| formula | system | functional | remark | O 1s BE shift (initial state only) vs. mean O BE of the defect-free film [eV] | change in the atom's initial-state O 1s binding energy on introducing the defect [eV] |
|---|---|---|---|---|---|
| amorphous In-Zn oxide (In:Zn = 1:1) | O atom (bonded to 4 In; 3.40 Å from the defect) at interstitial H (charge +1; as a hydroxyl; nearest metals In at 2.6 Å, In at 2.7 Å, In at 2.7 Å, In at 2.8 Å and In at 2.9 Å) | r2SCAN | not checked against measurements; a learned potential made the glass; without the cell's charged background, about 0.2 eV higher per unit of positive charge; with the core hole its sign may differ | 0.45 | 0.20 |
| amorphous phase of In-Ga-Zn-O with 2:1:1 cation stoichiometry | O atom (bonded to 1 In and 2 Ga; 3.14 Å from the defect) at an O vacancy (charge 0; the missing O was bonded to 1 In and 2 Ga; nearest metals Ga at 1.1 Å, Ga at 1.7 Å, In at 2.6 Å, In at 3.0 Å and Zn at 3.3 Å) | r2SCAN | not checked against measurements; a learned potential made the glass; with the core hole its sign may differ | -0.33 | -0.30 |